Simulation summary

Co + Mo system (two neutral atoms in free space), zero of energy at infinitely separated atoms, lowest electronic state obtained by scalar-relativistic LDA (remark: not checked against measurements) -> pair interaction energy at an interatomic distance of 0.25 Å 11443.5 eV, pair interaction energy at an interatomic distance of 0.3 Å 7374.8 eV, pair interaction energy at an interatomic distance of 0.35 Å 4930.5 eV, pair interaction energy at an interatomic distance of 0.4 Å 3431.8 eV, pair interaction energy at an interatomic distance of 0.45 Å 2444.0 eV, pair interaction energy at an interatomic distance of 0.5 Å 1784.1 eV
Co + Te system (two neutral atoms in free space), zero of energy at infinitely separated atoms, lowest electronic state obtained by scalar-relativistic MP2 (remark: not checked against measurements; less sure, as one determinant describes the pair poorly) -> pair interaction energy at an interatomic distance of 2 Å -1.073 eV, pair interaction energy at an interatomic distance of 2.2 Å -2.284 eV
K + Co system (two neutral atoms in free space), zero of energy at infinitely separated atoms, lowest electronic state obtained by scalar-relativistic LDA (remark: not checked against measurements) -> pair interaction energy at an interatomic distance of 1.8 Å -0.300 eV, pair interaction energy at an interatomic distance of 2 Å -0.962 eV, pair interaction energy at an interatomic distance of 2.2 Å -1.294 eV, pair interaction energy at an interatomic distance of 2.4 Å -1.579 eV
Sc + Ir system (two neutral atoms in free space), zero of energy at infinitely separated atoms, lowest electronic state obtained by scalar-relativistic LDA (remark: not checked against measurements; lacks spin-orbit coupling, which matters here) -> pair interaction energy at an interatomic distance of 1 Å 129.3 eV, pair interaction energy at an interatomic distance of 1.1 Å 75.51 eV, pair interaction energy at an interatomic distance of 1.2 Å 42.38 eV, pair interaction energy at an interatomic distance of 1.3 Å 21.73 eV, pair interaction energy at an interatomic distance of 1.4 Å 8.966 eV, pair interaction energy at an interatomic distance of 1.5 Å 1.224 eV
B + Ni system (two neutral atoms in free space), zero of energy at infinitely separated atoms, lowest electronic state obtained by scalar-relativistic ωB97M-V (remark: not checked against measurements) -> pair interaction energy at an interatomic distance of 0.1 Å 9940.2 eV, pair interaction energy at an interatomic distance of 0.125 Å 6924.7 eV, pair interaction energy at an interatomic distance of 0.15 Å 5040.2 eV, pair interaction energy at an interatomic distance of 0.2 Å 2877.3 eV, pair interaction energy at an interatomic distance of 0.25 Å 1763.9 eV, pair interaction energy at an interatomic distance of 0.3 Å 1149.6 eV
H + Ni system (two neutral atoms in free space), zero of energy at infinitely separated atoms, lowest electronic state obtained by scalar-relativistic MP2 (remark: not checked against measurements) -> pair interaction energy at an interatomic distance of 0.25 Å 396.1 eV, pair interaction energy at an interatomic distance of 0.3 Å 255.1 eV, pair interaction energy at an interatomic distance of 0.35 Å 169.1 eV, pair interaction energy at an interatomic distance of 0.4 Å 115.1 eV, pair interaction energy at an interatomic distance of 0.45 Å 80.14 eV, pair interaction energy at an interatomic distance of 0.5 Å 56.92 eV
Cu + Sr system (two neutral atoms in free space), zero of energy at infinitely separated atoms, lowest electronic state obtained by scalar-relativistic MP2 (remark: not checked against measurements) -> pair interaction energy at an interatomic distance of 0.8 Å 312.8 eV, pair interaction energy at an interatomic distance of 0.9 Å 185.6 eV, pair interaction energy at an interatomic distance of 1 Å 114.6 eV, pair interaction energy at an interatomic distance of 1.5 Å 12.23 eV, pair interaction energy at an interatomic distance of 1.6 Å 7.857 eV, pair interaction energy at an interatomic distance of 1.8 Å 3.139 eV
Ti + Hf system (two neutral atoms in free space), zero of energy at infinitely separated atoms, lowest electronic state obtained by scalar-relativistic LDA (remark: not checked against measurements; lacks spin-orbit coupling, which matters here) -> pair interaction energy at an interatomic distance of 1 Å 123.9 eV, pair interaction energy at an interatomic distance of 1.1 Å 75.48 eV, pair interaction energy at an interatomic distance of 1.2 Å 45.60 eV, pair interaction energy at an interatomic distance of 1.3 Å 26.24 eV, pair interaction energy at an interatomic distance of 1.4 Å 14.02 eV, pair interaction energy at an interatomic distance of 1.5 Å 6.428 eV
Ti + Lu system (two neutral atoms in free space), zero of energy at infinitely separated atoms, lowest electronic state obtained by scalar-relativistic PBE0 (remark: not checked against measurements) -> pair interaction energy at an interatomic distance of 1.3 Å 32.26 eV, pair interaction energy at an interatomic distance of 1.4 Å 20.26 eV, pair interaction energy at an interatomic distance of 1.5 Å 12.55 eV, pair interaction energy at an interatomic distance of 1.6 Å 7.500 eV, pair interaction energy at an interatomic distance of 1.8 Å 2.486 eV, pair interaction energy at an interatomic distance of 2 Å 0.510 eV
an isolated pair of neutral Rb and Ba atoms, lowest electronic state found, relative to the separate atoms by scalar-relativistic CCSD(T) (remark: not checked against measurements) -> pair interaction energy at an interatomic distance of 0.4 Å 5525.4 eV, pair interaction energy at an interatomic distance of 0.45 Å 3942.7 eV, pair interaction energy at an interatomic distance of 0.6 Å 1706.8 eV, pair interaction energy at an interatomic distance of 0.7 Å 1015.9 eV, pair interaction energy at an interatomic distance of 0.8 Å 621.4 eV, pair interaction energy at an interatomic distance of 0.9 Å 403.3 eV
Al + Sb system (two neutral atoms in free space), zero of energy at infinitely separated atoms, lowest electronic state obtained by scalar-relativistic r2SCAN (remark: not checked against measurements) -> pair interaction energy at an interatomic distance of 1.2 Å 47.48 eV, pair interaction energy at an interatomic distance of 1.3 Å 32.09 eV, pair interaction energy at an interatomic distance of 1.4 Å 21.68 eV, pair interaction energy at an interatomic distance of 1.5 Å 14.42 eV, pair interaction energy at an interatomic distance of 1.6 Å 9.274 eV, pair interaction energy at an interatomic distance of 1.8 Å 3.064 eV
single gas-phase pair of neutral Au atoms, zero of energy at infinitely separated atoms, lowest electronic state obtained by scalar-relativistic r2SCAN (remark: not checked against measurements) -> pair interaction energy at an interatomic distance of 1.6 Å 24.05 eV, pair interaction energy at an interatomic distance of 1.8 Å 7.815 eV, pair interaction energy at an interatomic distance of 2 Å 0.974 eV, pair interaction energy at an interatomic distance of 2.2 Å -1.639 eV, pair interaction energy at an interatomic distance of 2.4 Å -2.384 eV
an isolated pair of neutral C and Lu atoms, lowest electronic state found, relative to the separate atoms by scalar-relativistic LDA (remark: not checked against measurements) -> pair interaction energy at an interatomic distance of 1.1 Å 20.28 eV, pair interaction energy at an interatomic distance of 1.2 Å 10.54 eV, pair interaction energy at an interatomic distance of 1.3 Å 4.698 eV, pair interaction energy at an interatomic distance of 1.4 Å 1.154 eV, pair interaction energy at an interatomic distance of 1.5 Å -1.201 eV, pair interaction energy at an interatomic distance of 1.6 Å -2.667 eV
an isolated pair of neutral K and Pt atoms, lowest electronic state found, relative to the separate atoms by scalar-relativistic CCSD(T) (remark: not checked against measurements; lacks spin-orbit coupling, which matters here) -> pair interaction energy at an interatomic distance of 1.6 Å 7.725 eV, pair interaction energy at an interatomic distance of 1.8 Å 1.771 eV, pair interaction energy at an interatomic distance of 2 Å -0.543 eV, pair interaction energy at an interatomic distance of 2.2 Å -1.424 eV
As + Os system (two neutral atoms in free space), zero of energy at infinitely separated atoms, lowest electronic state obtained by scalar-relativistic LDA (remark: not checked against measurements; lacks spin-orbit coupling, which matters here) -> pair interaction energy at an interatomic distance of 1 Å 188.1 eV, pair interaction energy at an interatomic distance of 1.1 Å 116.5 eV, pair interaction energy at an interatomic distance of 1.2 Å 71.44 eV, pair interaction energy at an interatomic distance of 1.3 Å 43.19 eV, pair interaction energy at an interatomic distance of 1.4 Å 24.93 eV, pair interaction energy at an interatomic distance of 1.5 Å 12.72 eV
an isolated pair of neutral Sn and Ir atoms, lowest electronic state found, relative to the separate atoms by scalar-relativistic Hartree-Fock (remark: not checked against measurements; lacks spin-orbit coupling, which matters here) -> pair interaction energy at an interatomic distance of 1.8 Å 9.189 eV, pair interaction energy at an interatomic distance of 2 Å 2.707 eV, pair interaction energy at an interatomic distance of 2.2 Å 0.170 eV
Cu + Nb system (two neutral atoms in free space), zero of energy at infinitely separated atoms, lowest electronic state obtained by scalar-relativistic CCSD(T) (remark: not checked against measurements) -> pair interaction energy at an interatomic distance of 0.7 Å 554.4 eV, pair interaction energy at an interatomic distance of 0.8 Å 315.2 eV, pair interaction energy at an interatomic distance of 0.9 Å 188.0 eV, pair interaction energy at an interatomic distance of 1.5 Å 10.39 eV, pair interaction energy at an interatomic distance of 1.6 Å 6.140 eV, pair interaction energy at an interatomic distance of 1.8 Å 1.591 eV
Fe + Kr system (two neutral atoms in free space), zero of energy at infinitely separated atoms, lowest electronic state obtained by scalar-relativistic Hartree-Fock (remark: not checked against measurements) -> pair interaction energy at an interatomic distance of 2 Å 4.032 eV, pair interaction energy at an interatomic distance of 2.2 Å 2.437 eV, pair interaction energy at an interatomic distance of 2.4 Å 1.556 eV, pair interaction energy at an interatomic distance of 2.6 Å 1.031 eV, pair interaction energy at an interatomic distance of 2.8 Å 0.696 eV, pair interaction energy at an interatomic distance of 3 Å 0.471 eV
Fe + Sb system (two neutral atoms in free space), zero of energy at infinitely separated atoms, lowest electronic state obtained by scalar-relativistic MP2 (remark: not checked against measurements) -> pair interaction energy at an interatomic distance of 1.5 Å 17.88 eV, pair interaction energy at an interatomic distance of 1.6 Å 11.89 eV, pair interaction energy at an interatomic distance of 1.8 Å 3.772 eV, pair interaction energy at an interatomic distance of 2 Å 0.492 eV, pair interaction energy at an interatomic distance of 2.2 Å -0.730 eV
an isolated pair of neutral Cu and Re atoms, lowest electronic state found, relative to the separate atoms by scalar-relativistic Hartree-Fock (remark: not checked against measurements) -> pair interaction energy at an interatomic distance of 0.35 Å 7673.0 eV, pair interaction energy at an interatomic distance of 0.4 Å 5172.2 eV, pair interaction energy at an interatomic distance of 0.45 Å 3614.9 eV, pair interaction energy at an interatomic distance of 0.5 Å 2595.1 eV, pair interaction energy at an interatomic distance of 0.6 Å 1382.8 eV, pair interaction energy at an interatomic distance of 0.7 Å 746.8 eV
I + Au system (two neutral atoms in free space), zero of energy at infinitely separated atoms, lowest electronic state obtained by scalar-relativistic MP2 (remark: not checked against measurements) -> pair interaction energy at an interatomic distance of 1 Å 351.7 eV, pair interaction energy at an interatomic distance of 1.1 Å 223.1 eV, pair interaction energy at an interatomic distance of 1.2 Å 141.6 eV, pair interaction energy at an interatomic distance of 1.3 Å 90.02 eV, pair interaction energy at an interatomic distance of 1.4 Å 57.06 eV, pair interaction energy at an interatomic distance of 1.5 Å 35.79 eV
Ga + Tl system (two neutral atoms in free space), zero of energy at infinitely separated atoms, lowest electronic state obtained by scalar-relativistic Hartree-Fock (remark: not checked against measurements; lacks spin-orbit coupling, which matters here) -> pair interaction energy at an interatomic distance of 1.8 Å 6.730 eV, pair interaction energy at an interatomic distance of 2 Å 2.720 eV, pair interaction energy at an interatomic distance of 2.2 Å 0.906 eV, pair interaction energy at an interatomic distance of 2.4 Å 0.116 eV
Be + Mg system (two neutral atoms in free space), zero of energy at infinitely separated atoms, lowest electronic state obtained by scalar-relativistic CCSD(T) (remark: not checked against measurements) -> pair interaction energy at an interatomic distance of 0.05 Å 9945.9 eV, pair interaction energy at an interatomic distance of 0.07 Å 6379.2 eV, pair interaction energy at an interatomic distance of 0.1 Å 3827.6 eV, pair interaction energy at an interatomic distance of 0.125 Å 2698.1 eV, pair interaction energy at an interatomic distance of 0.15 Å 1986.9 eV, pair interaction energy at an interatomic distance of 0.2 Å 1186.0 eV
an isolated pair of neutral F and Sc atoms, lowest electronic state found, relative to the separate atoms by scalar-relativistic CCSD(T) (remark: not checked against measurements) -> pair interaction energy at an interatomic distance of 0.125 Å 9527.2 eV, pair interaction energy at an interatomic distance of 0.15 Å 6979.6 eV, pair interaction energy at an interatomic distance of 0.2 Å 4046.7 eV, pair interaction energy at an interatomic distance of 0.25 Å 2524.3 eV, pair interaction energy at an interatomic distance of 0.3 Å 1679.0 eV, pair interaction energy at an interatomic distance of 0.35 Å 1181.0 eV
S + W system (two neutral atoms in free space), zero of energy at infinitely separated atoms, lowest electronic state obtained by scalar-relativistic Hartree-Fock (remark: not checked against measurements; lacks spin-orbit coupling, which matters here) -> pair interaction energy at an interatomic distance of 0.9 Å 206.5 eV, pair interaction energy at an interatomic distance of 1 Å 131.2 eV, pair interaction energy at an interatomic distance of 1.1 Å 85.11 eV, pair interaction energy at an interatomic distance of 1.2 Å 55.40 eV, pair interaction energy at an interatomic distance of 1.3 Å 35.37 eV, pair interaction energy at an interatomic distance of 1.4 Å 21.98 eV
an isolated pair of neutral S and I atoms, lowest electronic state found, relative to the separate atoms by scalar-relativistic CCSD(T) (remark: not checked against measurements; less sure, as one determinant describes the pair poorly) -> pair interaction energy at an interatomic distance of 0.45 Å 2062.6 eV
an isolated pair of neutral Ne and Os atoms, lowest electronic state found, relative to the separate atoms by scalar-relativistic PBE0 (remark: not checked against measurements; lacks spin-orbit coupling, which matters here) -> pair interaction energy at an interatomic distance of 1.5 Å 9.004 eV, pair interaction energy at an interatomic distance of 1.6 Å 6.125 eV, pair interaction energy at an interatomic distance of 1.8 Å 2.861 eV, pair interaction energy at an interatomic distance of 2 Å 1.386 eV, pair interaction energy at an interatomic distance of 2.2 Å 0.722 eV, pair interaction energy at an interatomic distance of 2.4 Å 0.398 eV
As + La system (two neutral atoms in free space), zero of energy at infinitely separated atoms, lowest electronic state obtained by scalar-relativistic Hartree-Fock (remark: not checked against measurements) -> pair interaction energy at an interatomic distance of 0.3 Å 10829.3 eV, pair interaction energy at an interatomic distance of 0.35 Å 7359.1 eV, pair interaction energy at an interatomic distance of 0.4 Å 5063.4 eV, pair interaction energy at an interatomic distance of 0.45 Å 3568.7 eV, pair interaction energy at an interatomic distance of 0.5 Å 2605.4 eV, pair interaction energy at an interatomic distance of 0.6 Å 1487.6 eV
an isolated pair of neutral Al and Zn atoms, lowest electronic state found, relative to the separate atoms by scalar-relativistic Hartree-Fock (remark: not checked against measurements) -> pair interaction energy at an interatomic distance of 1.1 Å 39.53 eV, pair interaction energy at an interatomic distance of 1.2 Å 26.92 eV, pair interaction energy at an interatomic distance of 1.3 Å 18.86 eV, pair interaction energy at an interatomic distance of 1.4 Å 13.46 eV, pair interaction energy at an interatomic distance of 1.5 Å 9.703 eV, pair interaction energy at an interatomic distance of 1.6 Å 7.041 eV
Ca + Rh system (two neutral atoms in free space), zero of energy at infinitely separated atoms, lowest electronic state obtained by scalar-relativistic ωB97M-V (remark: not checked against measurements) -> pair interaction energy at an interatomic distance of 2 Å -1.258 eV
I + Hg system (two neutral atoms in free space), zero of energy at infinitely separated atoms, lowest electronic state obtained by scalar-relativistic Hartree-Fock (remark: not checked against measurements) -> pair interaction energy at an interatomic distance of 0.9 Å 580.7 eV, pair interaction energy at an interatomic distance of 1 Å 370.4 eV, pair interaction energy at an interatomic distance of 1.1 Å 237.1 eV, pair interaction energy at an interatomic distance of 1.2 Å 153.3 eV, pair interaction energy at an interatomic distance of 1.3 Å 100.2 eV, pair interaction energy at an interatomic distance of 1.4 Å 66.22 eV
Ar + Rh system (two neutral atoms in free space), zero of energy at infinitely separated atoms, lowest electronic state obtained by scalar-relativistic Hartree-Fock (remark: not checked against measurements) -> pair interaction energy at an interatomic distance of 0.6 Å 845.0 eV, pair interaction energy at an interatomic distance of 0.7 Å 512.5 eV, pair interaction energy at an interatomic distance of 0.8 Å 306.6 eV, pair interaction energy at an interatomic distance of 0.9 Å 185.5 eV, pair interaction energy at an interatomic distance of 1 Å 116.5 eV, pair interaction energy at an interatomic distance of 1.1 Å 76.02 eV